Simulation summary

compound & symmetry & theory & result \\
\hline
La$_5$InTe$_8$ & I$\bar{4}$ & r2SCAN+rVV10 & mean Bader basin volume V$_{Bader}$ of La 23.2 Å^3; mean Bader basin volume V$_{Bader}$ of In 26.4 Å^3; mean Bader basin volume V$_{Bader}$ of Te 39.3 Å^3 \\
Ba$_3$In$_4$Bi$_2$ & C2/m & r2SCAN+rVV10 & mean Bader basin volume V$_{Bader}$ of Ba 29.9 Å^3; mean Bader basin volume V$_{Bader}$ of In 33.3 Å^3; mean Bader basin volume V$_{Bader}$ of Bi 46.2 Å^3 \\
NaCuZrS$_3$ & Cmcm & r2SCAN meta-GGA & mean Bader basin volume V$_{Bader}$ of Na 9.8 Å^3; mean Bader basin volume V$_{Bader}$ of Cu 12.4 Å^3; mean Bader basin volume V$_{Bader}$ of Zr 12.4 Å^3; mean Bader basin volume V$_{Bader}$ of S 27.6 Å^3 \\
CrSiO3 & C2/c & r2SCAN+U & mean Bader basin volume V$_{Bader}$ of Cr 10.9 Å^3; mean Bader basin volume V$_{Bader}$ of Si 2.8 Å^3; mean Bader basin volume V$_{Bader}$ of O 14.6 Å^3 \\
La$_6$PtAs$_2$ & P$\bar{6}$2m & r2SCAN+rVV10 & mean Bader basin volume V$_{Bader}$ of La 26.5 Å^3; mean Bader basin volume V$_{Bader}$ of Pt 31.6 Å^3; mean Bader basin volume V$_{Bader}$ of As 31.9 Å^3 \\
Cu$_4$MnCl$_6$F & F$\bar{4}$3m & r2SCAN+U & mean Bader basin volume V$_{Bader}$ of Cu 14.2 Å^3; mean Bader basin volume V$_{Bader}$ of Mn 11.0 Å^3; mean Bader basin volume V$_{Bader}$ of Cl 27.7 Å^3; mean Bader basin volume V$_{Bader}$ of F 13.4 Å^3 \\
ordered Mg$_{0.75}$Zn$_{0.25}$O & R$\bar{3}$m & r2SCAN meta-GGA & mean Bader basin volume V$_{Bader}$ of Mg 4.5 Å^3; mean Bader basin volume V$_{Bader}$ of Zn 8.5 Å^3; mean Bader basin volume V$_{Bader}$ of O 13.3 Å^3 \\
Y$_2$ZrRu$_3$ & Cmmm & r2SCAN meta-GGA & mean Bader basin volume V$_{Bader}$ of Y 14.1 Å^3; mean Bader basin volume V$_{Bader}$ of Zr 13.6 Å^3; mean Bader basin volume V$_{Bader}$ of Ru 23.5 Å^3 \\
MgNi$_4$Al$_3$ & R$\bar{3}$m & r2SCAN meta-GGA & mean Bader basin volume V$_{Bader}$ of Mg 4.8 Å^3; mean Bader basin volume V$_{Bader}$ of Ni 18.1 Å^3; mean Bader basin volume V$_{Bader}$ of Al 6.6 Å^3 \\
C$_{16}$H$_{18}$N$_2$ & P$\bar{1}$ & r2SCAN+rVV10 & mean Bader basin volume V$_{Bader}$ of C 9.9 Å^3; mean Bader basin volume V$_{Bader}$ of H 6.5 Å^3; mean Bader basin volume V$_{Bader}$ of N 13.6 Å^3 \\
SrIrGe & P$\bar{6}$m2 & r2SCAN meta-GGA & mean Bader basin volume V$_{Bader}$ of Sr 19.2 Å^3; mean Bader basin volume V$_{Bader}$ of Ir 30.4 Å^3; mean Bader basin volume V$_{Bader}$ of Ge 21.6 Å^3 \\
TaNiPd$_2$ & I4/mmm & r2SCAN meta-GGA & mean Bader basin volume V$_{Bader}$ of Ta 13.0 Å^3; mean Bader basin volume V$_{Bader}$ of Ni 12.2 Å^3; mean Bader basin volume V$_{Bader}$ of Pd 15.8 Å^3 \\
K3Sc3UTe8 & R-3m & r2SCAN+rVV10 & mean Bader basin volume V$_{Bader}$ of K 22.5 Å^3; mean Bader basin volume V$_{Bader}$ of Sc 12.0 Å^3; mean Bader basin volume V$_{Bader}$ of U 22.7 Å^3; mean Bader basin volume V$_{Bader}$ of Te 47.9 Å^3 \\
GaSbF$_6$ & C2/m & r2SCAN meta-GGA & mean Bader basin volume V$_{Bader}$ of Ga 6.5 Å^3; mean Bader basin volume V$_{Bader}$ of Sb 15.6 Å^3; mean Bader basin volume V$_{Bader}$ of F 15.9 Å^3 \\
CsCdPuS$_3$ & Cmcm & r2SCAN+rVV10 & mean Bader basin volume V$_{Bader}$ of Cs 37.8 Å^3; mean Bader basin volume V$_{Bader}$ of Cd 18.8 Å^3; mean Bader basin volume V$_{Bader}$ of Pu 20.6 Å^3; mean Bader basin volume V$_{Bader}$ of S 32.5 Å^3 \\
Co$_2$S$_3$ & Pbcn & r2SCAN meta-GGA & mean Bader basin volume V$_{Bader}$ of Co 9.2 Å^3; mean Bader basin volume V$_{Bader}$ of S 16.4 Å^3 \\
NbCoSn & F$\bar{4}$3m & r2SCAN meta-GGA & mean Bader basin volume V$_{Bader}$ of Nb 15.5 Å^3; mean Bader basin volume V$_{Bader}$ of Co 15.5 Å^3; mean Bader basin volume V$_{Bader}$ of Sn 21.1 Å^3 \\
(C6H4O2)(C6I2F4) & P-1 & r2SCAN+rVV10 & mean Bader basin volume V$_{Bader}$ of C 9.4 Å^3; mean Bader basin volume V$_{Bader}$ of H 6.4 Å^3; mean Bader basin volume V$_{Bader}$ of O 17.1 Å^3; mean Bader basin volume V$_{Bader}$ of I 42.5 Å^3; mean Bader basin volume V$_{Bader}$ of F 15.1 Å^3 \\
KNaCeF6 & P-3 & r2SCAN meta-GGA & mean Bader basin volume V$_{Bader}$ of K 18.3 Å^3; mean Bader basin volume V$_{Bader}$ of Na 8.7 Å^3; mean Bader basin volume V$_{Bader}$ of Ce 13.9 Å^3; mean Bader basin volume V$_{Bader}$ of F 14.3 Å^3 \\
Sc$_4$CuGaO & Cmcm & r2SCAN meta-GGA & mean Bader basin volume V$_{Bader}$ of Sc 12.3 Å^3; mean Bader basin volume V$_{Bader}$ of Cu 30.2 Å^3; mean Bader basin volume V$_{Bader}$ of Ga 32.7 Å^3; mean Bader basin volume V$_{Bader}$ of O 11.9 Å^3 \\
TiVMoGa & F$\bar{4}$3m & r2SCAN meta-GGA & mean Bader basin volume V$_{Bader}$ of Ti 10.3 Å^3; mean Bader basin volume V$_{Bader}$ of V 11.8 Å^3; mean Bader basin volume V$_{Bader}$ of Mo 20.2 Å^3; mean Bader basin volume V$_{Bader}$ of Ga 17.1 Å^3 \\
K4RhSbCl12 & P4/mmm & r2SCAN+rVV10 & mean Bader basin volume V$_{Bader}$ of K 21.5 Å^3; mean Bader basin volume V$_{Bader}$ of Rh 13.1 Å^3; mean Bader basin volume V$_{Bader}$ of Sb 12.1 Å^3; mean Bader basin volume V$_{Bader}$ of Cl 29.5 Å^3 \\
GaTa$_4$Te$_6$Se$_2$ & Imm2 & r2SCAN+rVV10 & mean Bader basin volume V$_{Bader}$ of Ga 17.7 Å^3; mean Bader basin volume V$_{Bader}$ of Ta 15.7 Å^3; mean Bader basin volume V$_{Bader}$ of Te 33.0 Å^3; mean Bader basin volume V$_{Bader}$ of Se 27.9 Å^3 \\
C$_{14}$H$_{18}$I$_2$N$_2$ & P2$_1$/c & r2SCAN+rVV10 & mean Bader basin volume V$_{Bader}$ of C 10.2 Å^3; mean Bader basin volume V$_{Bader}$ of H 6.3 Å^3; mean Bader basin volume V$_{Bader}$ of N 10.8 Å^3; mean Bader basin volume V$_{Bader}$ of I 56.8 Å^3 \\
Sc$_6$Co$_2$Cu & Immm & r2SCAN meta-GGA & mean Bader basin volume V$_{Bader}$ of Sc 14.6 Å^3; mean Bader basin volume V$_{Bader}$ of Co 26.2 Å^3; mean Bader basin volume V$_{Bader}$ of Cu 31.6 Å^3 \\
Nb$_2$MoCr & Imma & r2SCAN meta-GGA & mean Bader basin volume V$_{Bader}$ of Nb 15.7 Å^3; mean Bader basin volume V$_{Bader}$ of Mo 17.8 Å^3; mean Bader basin volume V$_{Bader}$ of Cr 14.1 Å^3 \\
body-centered cubic Tl & - & r2SCAN meta-GGA & mean Bader basin volume V$_{Bader}$ of Tl 30.1 Å^3 \\
Sc2Hf4In3N3 & C2/c & r2SCAN meta-GGA & mean Bader basin volume V$_{Bader}$ of Sc 10.7 Å^3; mean Bader basin volume V$_{Bader}$ of Hf 14.9 Å^3; mean Bader basin volume V$_{Bader}$ of In 27.7 Å^3; mean Bader basin volume V$_{Bader}$ of N 12.9 Å^3 \\
Mg$_2$SbN & P6$_3$/mmc & r2SCAN meta-GGA & mean Bader basin volume V$_{Bader}$ of Mg 5.6 Å^3; mean Bader basin volume V$_{Bader}$ of Sb 34.8 Å^3; mean Bader basin volume V$_{Bader}$ of N 20.7 Å^3 \\
AlTa$_2$O$_6$ & P4$_2$/mnm & r2SCAN meta-GGA & mean Bader basin volume V$_{Bader}$ of Al 3.2 Å^3; mean Bader basin volume V$_{Bader}$ of Ta 9.6 Å^3; mean Bader basin volume V$_{Bader}$ of O 12.3 Å^3 \\
K$_4$HgF$_6$ & R$\bar{3}$c & r2SCAN meta-GGA & mean Bader basin volume V$_{Bader}$ of K 19.4 Å^3; mean Bader basin volume V$_{Bader}$ of Hg 16.9 Å^3; mean Bader basin volume V$_{Bader}$ of F 16.7 Å^3 \\
Sc$_6$Fe$_2$Ge & Immm & r2SCAN meta-GGA & mean Bader basin volume V$_{Bader}$ of Sc 15.0 Å^3; mean Bader basin volume V$_{Bader}$ of Fe 26.8 Å^3; mean Bader basin volume V$_{Bader}$ of Ge 36.0 Å^3 \\